First-principles data

- HfTiCoIn(110) surface [P4mm, No. 99], 4.2 Å film: PBEsol vacuum work function 4.04 eV
- NbWS3Se, neutral Se-on-S antisite (site 2 of 3) in a sheet, 36-atom cell: rMS-RPBEl (remark: doubtful) vacuum work function 5.69 eV
- WAlN2(11-20) surface [P3m1, No. 156], 7.5 Å film: r2SCAN vacuum work function 3.67 eV
- SrRhSn(100) surface [P4/nmm, No. 129], 13.4 Å film: HSE06 vacuum work function 3.15 eV